Simulation summary

## MoO6Tl2 (P2/c, No. 13)
DFT-r2SCAN results
density: 8.31 g/cm³
energy above competing phases: -4 meV/atom
cohesive energy: 4.35 eV/atom

## GeIn2Te (P-4m2, No. 115)
r2SCAN+rVV10 results
density: 5.55 g/cm³
energy above competing phases: 18 meV/atom
cohesive energy: 3.17 eV/atom